Calculated properties

r²SCAN+rVV10 gives Mo(NMe2)4 adsorbed on TiN(111), with a full layer of O in the places of the next N (non-dissociative adsorption, θ = 1.08 nm⁻²) (remark: an idealized termination; a bond of the surface opens) a shortest bond length between an N atom of the adsorbate and an Ti atom of the surface of 2.05 Å, a largest Mo-N bond length change upon adsorption of 0.201 Å and a largest C-N bond length change upon adsorption of 0.027 Å.